Computed values

a-InGaZnO4 cooled at a rate of 270 × 10¹² K/s, O atom (bonded to 1 Ga and 2 Zn; 3.64 Å from the defect) at interstitial H (charge -1; as a hydroxyl; nearest metals Ga at 2.4 Å, In at 2.6 Å, In at 2.6 Å, Zn at 3.0 Å and Ga at 3.2 Å)
functional: r2SCAN
remark: not checked against measurements; a learned potential made the glass; it may ionize in a larger cell; metals trap two of the electrons, and in HSE06 such forms are almost never as stable as charge +1; includes a lasting rearrangement of the glass; without the cell's charged background, about 0.2 eV higher per unit of positive charge; with the core hole its sign may differ
ΔE_B(O 1s, initial state) with respect to the pristine-film O average: -0.70 eV
initial-state O 1s core-level shift (CLS) from the same atom's binding energy in the pristine structure: -0.18 eV